* Li5Nb4SbF30 in #143: G0W0@r2SCAN calculated band gap by G0W0 9.85 eV
* ScInP2 in P3m1: HSE calculated least direct gap 1.94 eV, calculated band gap with spin-orbit coupling 1.22 eV
* VSb3O6(SO4)4 in #1: HSE calculated band gap with spin-orbit coupling 3.05 eV
* Y2MgCo2 in #71: r²SCAN volume 20 Å³/atom
* NbMo2ZnN in #129: GGA-PBEsol bulk modulus 214 GPa
* K6Cu3MnTa2Se4S8 in #70: r²SCAN (remark: the magnetic order is undecided) largest atomic moment 2.45 μB, magnetisation 0.04 T, lead of parallel spins over the best other order 0.0 meV per magnetic atom
* CoMnN2 in #122, (102) slab: r²SCAN surface energy 1.6 J/m2
* LiAl5Te8 in #5, (111) slab: r2SCAN+rVV10 surface energy 0.5 J/m2
* Ac2RuRhGe2 in #115: GGA-PBEsol energy of formation -0.7 eV/atom
* Ca3BiI3 in #11: r2SCAN+rVV10 volume 38 Å³/atom
* K2Ni2Si2O7 in #193: r2SCAN+U net moment 0.0 μB/atom
* Sr2HgTiV2O10 in P-1: B3LYP volume 15 Å³/atom